* intermetallic Ti₃Ga₅ (space group Cmcm): r²SCAN energy of formation -0.45 eV/atom
* intermetallic YSc₃Cu₂ (space group Pmc2₁): r²SCAN energy of formation -0.13 eV/atom
* SrPt₂B₂C (space group I4/mmm): r²SCAN energy of formation -0.56 eV/atom
* Ac3Ga2RhO9 (space group P-3m1): r²SCAN energy of formation -2.75 eV/atom
* intermetallic Co₇Ir (space group Fm-3m): r²SCAN energy of formation 0.01 eV/atom
* yttrium manganese ruthenium silicide Y₂MnRuSi₂ (space group P-4m2): r²SCAN energy of formation -0.77 eV/atom
* calcium iron gold phosphide CaFeAuP (space group P4/nmm): r²SCAN energy of formation -0.73 eV/atom
* Rb2LiInBr6 (space group Fm-3m): r2SCAN+rVV10 energy of formation -1.57 eV/atom
* intermetallic RhPdIn₂ (space group P4/mmm): r²SCAN energy of formation -0.53 eV/atom
* C19H17NS2 (space group P-1): r2SCAN+rVV10 energy of formation 0.01 eV/atom
* NH₄MgPO₄·6H₂O (space group Pmn2₁): r2SCAN+rVV10 energy of formation -1.33 eV/atom; vs experiment: formation enthalpy -3680.1 kJ/mol for MgNH4PO4(H2O)6 (298 K)
* ErSeF (space group Pnma): r²SCAN energy of formation -3.22 eV/atom
* K4PbU3O12 (space group Im-3m): r²SCAN energy of formation -2.81 eV/atom
* VSi2 (space group I4/mmm): r²SCAN energy of formation -0.39 eV/atom; vs experiment: VSi2 (P6222): formation enthalpy -125.52 kJ/mol (298 K)
* SrLaAuSeS₂ (space group Cmcm): r2SCAN+rVV10 energy of formation -1.79 eV/atom
* CsHSO4 (space group P21/c): r²SCAN energy of formation -1.67 eV/atom; vs experiment: formation enthalpy -274 kcal/mol, or -1.697 eV/atom (298 K)
* calcium rhodium silicide CaRh₄Si₃ (space group P4/mmm): r²SCAN energy of formation -0.95 eV/atom
* cesium cobalt iron fluoride Cs₂Co₃FeF₁₂ (space group R-3m): r2SCAN+U energy of formation -2.59 eV/atom
* bismuth aluminum selenide BiAlSe₃ (space group Ama2): r2SCAN+rVV10 energy of formation -0.69 eV/atom
* intermetallic Cr₂Ni₅Ir (space group Pbam): r²SCAN energy of formation -0.03 eV/atom
* intermetallic Ca₂LaGa₃ (space group Cmmm): r²SCAN energy of formation -0.53 eV/atom
* Sc2VInC (space group P4/mmm): r²SCAN energy of formation -0.64 eV/atom
* rubidium protactinium fluoride Rb₃PaF₈ (space group I4/mmm): r²SCAN energy of formation -3.64 eV/atom
* sodium radium bismuth oxide NaRa₄Bi₃O₁₂ (space group Im-3m): r²SCAN energy of formation -1.95 eV/atom
* Ag₃ClF₅ (space group C2/m): r²SCAN energy of formation -1.16 eV/atom
* barium beryllium plutonium sulfide Ba₂BePuS₅ (space group Cmc2₁): r2SCAN+rVV10 energy of formation -1.95 eV/atom
* Ca4PdAg3 (space group Pmm2): r²SCAN energy of formation -0.40 eV/atom
* Rb₆O(PO₄)Cl (space group F-43m): r²SCAN energy of formation -1.98 eV/atom
* ordered Mg₀.₂₅Zn₀.₇₅Ag (space group P4/mmm): r²SCAN energy of formation -0.08 eV/atom
* neptunium osmium silicide NpOs₂Si₂ (space group I4/mmm): r²SCAN energy of formation -0.70 eV/atom
* intermetallic Mg₃CrAu₁₂ (space group P4/mmm): r²SCAN energy of formation -0.30 eV/atom
* silver neptunyl(V) selenite (space group P-1): r²SCAN energy of formation -1.83 eV/atom